{"compound": "monoclinic HfO₂", "system": "(N(O)–S(O)) defect complex, charge +1, on the O site with 3 Hf at 2.04 to 2.14 Å", "method": "DFT-r2SCAN", "Bader atomic charge at a single Hf site (distance to defect centre: 2.0 Å) [e]": 2.51, "Bader atomic charge at a single O site (distance to defect centre: 2.6 Å) [e]": -1.30, "average net Bader charge of 2 hafnium atoms at a distance of 2.7 Å from the defect centre [e]": 2.58, "average net Bader charge of 2 oxygen atoms at a distance of 2.7 Å from the defect centre [e]": -1.35, "Bader atomic charge at a single Hf site (distance to defect centre: 2.9 Å) [e]": 2.61, "Bader atomic charge at a single O site (distance to defect centre: 2.9 Å) [e]": -1.36}
{"compound": "a shorted capacitor of wurtzite GaN (0001) between N-ended WN(0001) electrodes", "system": "8 cation planes thick, NiAs-type WN strained to fit the film, abrupt single-domain model", "method": "PBEsol with a finer k-mesh on r2SCAN+rVV10 geometries", "remark": "the same calculation in r2SCAN+rVV10 missed its lab check; an electrode reconstructed; includes any change in the interface's bonding", "ΔΦB for electrons (P away from electrode − P toward electrode) [eV]": -0.09}
{"compound": "wurtzite CdS", "space_group": "P6₃mc", "system": "Ruᵢ center", "method": "DFT-HSE06", "remark": "a lower state may be missing; less sure for a partly filled d or f shell; a charge may not be stable; this method missed its lab check", "transition level ε(2+/3+) measured from the VBM [eV]": 0.05, "transition level ε(2+/3+) measured down from the CBM [eV]": 2.18}
{"compound": "the reaction BH2Br* → BH2* + Br* on Mo(111)", "method": "harmonic transition-state theory on optB88-vdW//rev-vdW-DF2", "remark": "the same calculation in rev-vdW-DF2 missed its lab check on barriers; no saddle, as the path falls straight to the products; a reactant or product has no intact minimum", "log10 kb (s⁻¹ per site, unit coverages) at 300 °C": -2.2}
{"compound": "(O₂)_i in a-InGaZnO₄ (270 K/ps quench)", "system": "charge -2, as a peroxide ion, with O bonded to In at 2.11 Å, In at 2.26 Å, and O bonded to Zn at 2.00 Å, Ga at 2.03 Å", "method": "DFT-r2SCAN", "remark": "a learned potential made the glass", "d_O–O [Å]": 1.482, "maximum harmonic wavenumber ν̃_max of the defect atoms, host held fixed [cm^-1]": 864, "average Bader charge of those O atoms [e]": -0.71}
{"compound": "the reaction NH* → H* + N* on Ir(111) precovered with 7.8 NH per nm²", "system": "1.03 nm² cell", "method": "r2SCAN+rVV10//rev-vdW-DF2", "remark": "not checked against measurements", "reaction energy with each species adsorbed separately [eV]": -0.21}
{"compound": "interstitial F in amorphous In-Ga-O with an In/Ga atomic ratio of 2/1", "system": "Fermi level at the conduction band minimum, against ½F2", "method": "DFT-HSE06", "remark": "a learned potential made the glass; not checked against measurements", "standard deviation of the defect formation energy across sites (q = -1) [eV]": 0.33}
{"compound": "non-crystalline In–Ga–Zn oxide with [In]:[Ga]:[Zn] = 1:3:2", "system": "O atom (bonded to 1 In, 1 Ga and 2 Zn at 1.89 to 2.23 Å), defect-free, quenched sample 7", "method": "HSE06 on r2SCAN geometries", "remark": "such values missed their lab check; a learned potential made the glass", "C_Q(¹⁷O) [MHz]": 3.05}